Calculated properties

r2SCAN ΔSCF on r2SCAN+rVV10 geometries run on fluorinated (-111) surface of monoclinic HfO2 with 18.3 F atoms per nm², surface F atom (bonded to 2 Hf; 0.5 Å below the adsorbate-free surface's top heavy atom) beside intact adsorbed SiMe3(NMe2), surface concentration Γ = 0.76 nm⁻² (remark: its lab check passed, but had no case like this; the surface is metastable, as it has a lower form; a bond of the surface opens) finished: F 1s BE (vs. E_vac of the adsorbate-free surface, one-point calibration to experiment) = 691.91 eV
PBEsol ΔSCF on r2SCAN+rVV10 geometries run on low-cristobalite SiO2 (101) facet terminated by single silanols at 4.9/nm², F atom (bonded to Al; accepting an H bond from O; one of 2 alike) of intact adsorbed AlF3, surface concentration Γ = 0.61 nm⁻² (remark: its lab check passed, but had no case like this) finished: F 1s BE (vs. E_vac of the adsorbate-free surface, one-point calibration to experiment) = 691.51 eV
HSE06 ΔSCF on r2SCAN+rVV10 geometries run on bare alpha-Al2O3 (0001), F atom (bonded to Al of the surface; F-surface Al 1.66 Å) of reacted MoF6 (split into F4Mo (on Al and O) and 2 × F (on Al)), surface concentration Γ = 0.73 nm⁻² (remark: its lab check passed, but had no case like this; other products may be lower) finished: F 1s BE (vs. E_vac of the adsorbate-free surface, one-point calibration to experiment) = 688.79 eV
r2SCAN ΔSCF on r2SCAN+rVV10 geometries run on gaseous tetrafluoroethylene (C2F4), F atom (bonded to C; one of 4 alike), isolated molecule finished: F 1s CEBE (vs. vacuum, calibrated to one measured line) = 694.88 eV, F 1s core-electron binding energy shift (ΔCEBE) relative to F bound to H in an isolated HF molecule = 0.57 eV, F 1s initial-state shift vs. H-bound F in HF(g) = 1.92 eV, F 1s BE shift due to final-state effects, referenced to F bound to H in HF vapor = -1.35 eV
r2SCAN ΔSCF on r2SCAN+rVV10 geometries run on (0001)-oriented β-Si3N4 with surface concentrations of 6.0 × 10¹⁴ OH/cm² and 6.0 × 10¹⁴ NH/cm², F atom (bonded to N of the surface; accepting an H bond from O) of reacted F2 (split into HF (with H from the slab, with no bond to the surface) and F (on N)), surface concentration Γ = 0.67 nm⁻² (remark: its lab check passed, but had no case like this; the surface is metastable, as it has a lower form; other products may be lower; less sure, as electrons probably drifted into a level that the hole pulls down) finished: F 1s BE (vs. E_vac of the adsorbate-free surface, one-point calibration to experiment) = 691.81 eV
r2SCAN ΔSCF on r2SCAN+rVV10 geometries run on bare non-crystalline InGaZnO4, F atom (in a molecule with no bond to the surface; bonded to H; donating an H bond to O) of intact adsorbed HF, surface concentration Γ = 0.86 nm⁻² (remark: its lab check passed, but had no case like this; one small patch, and a learned potential made the glass; at best metastable, as a reacted form is lower) finished: F 1s BE (vs. E_vac of the adsorbate-free surface, one-point calibration to experiment) = 690.79 eV
PBEsol ΔSCF on r2SCAN+rVV10 geometries run on Si(100)-(2×1), with one OH and one H on each dimer, and every OH on the same side of the row, F atom (bonded to Si of the surface) of reacted NF3 (split into N (on Si) and 3 × F (on Si)), coverage 0.85 per nm² (remark: other products may be lower) finished: F 1s BE (vs. E_vac of the adsorbate-free surface, one-point calibration to experiment) = 689.79 eV
PBEsol ΔSCF on HSE06 geometries run on amorphous InGaZnO4 with an amorphous SiO2 overlayer (model #2), added F atom (bonded to 1 Ga at 1.95 Å and 1 In at 2.14 Å with an angle of 144°; 3.5 Å into the amorphous InGaZnO4 from the interface) at an O vacancy with added 2 F (charge 0; 2.0 Å into the amorphous InGaZnO4 from the interface) in a stack (remark: atoms' shifts narrowly missed their lab check; one small model of the interface) finished: EB(F 1s) with respect to the VBM of a-InGaZnO4, calibrated with a single experimental peak = 682.72 eV
RPBE ΔSCF on r2SCAN+rVV10 geometries run on clean RuAl(110) surface, F atom (bonded to Ta, and to Al of the surface) of intact adsorbed TaF5, surface concentration Γ = 1.00 nm⁻² (remark: its lab check passed, but had no case like this) finished: F 1s XPS peak position on a Fermi-referenced binding-energy scale calibrated with one measured line = 684.64 eV
r2SCAN ΔSCF on r2SCAN+rVV10 geometries run on bare (110)-oriented molybdenum surface, F atom (bonded to B, and to Mo of the surface; one of 3 alike) of intact adsorbed BF3, surface concentration Γ = 0.89 nm⁻² (remark: its lab check passed, but had no case like this) finished: F 1s XPS peak position on a Fermi-referenced binding-energy scale calibrated with one measured line = 686.13 eV
PBEsol ΔSCF on r2SCAN+rVV10 geometries run on bare (0001)-oriented ruthenium surface, F atom (bonded to W, and to Ru of the surface; F-W 1.99 Å, F-surface Ru 2.25 Å; one of 3 alike) of intact adsorbed WF6, surface concentration Γ = 0.99 nm⁻² (remark: its lab check passed, but had no case like this) finished: F 1s XPS peak position on a Fermi-referenced binding-energy scale calibrated with one measured line = 684.15 eV
RPBE ΔSCF on r2SCAN+rVV10 geometries run on TiN(111) with a complete O monolayer at the would-be N positions and 1/3 ML of H bound to O, F atom (bonded to Mo; F-Mo 1.85 Å; one of 2 alike) of intact adsorbed MoF6, surface concentration Γ = 1.08 nm⁻² (remark: its lab check passed, but had no case like this; an idealized termination; may be in another magnetic state; a bond of the surface opens; a charge-transfer final state, so the main line may lie higher) finished: F 1s XPS peak position on a Fermi-referenced binding-energy scale calibrated with one measured line = 683.55 eV
PBEsol ΔSCF on r2SCAN+rVV10 geometries run on bare NiAl(110), F atom (bonded to Si, and to Al of the surface) of intact adsorbed SiMe3F, coverage 1.08 per nm² (remark: its lab check passed, but had no case like this; the hole is probably overscreened in this small cell) finished: F 1s XPS peak position on a Fermi-referenced binding-energy scale calibrated with one measured line = 686.86 eV
HSE06 ΔSCF on r2SCAN+rVV10 geometries run on clean monoclinic ZrO2(-111) slab, F atom (in F5W; bonded to W, and to Zr of the surface; F-W 2.08 Å, F-surface Zr 2.14 Å) of reacted WF6 (split into F5W (on O and Zr) and F (on Zr)), surface concentration Γ = 0.75 nm⁻² (remark: its lab check passed, but had no case like this; other products may be lower) finished: F 1s BE (vs. E_vac of the adsorbate-free surface, one-point calibration to experiment) = 689.99 eV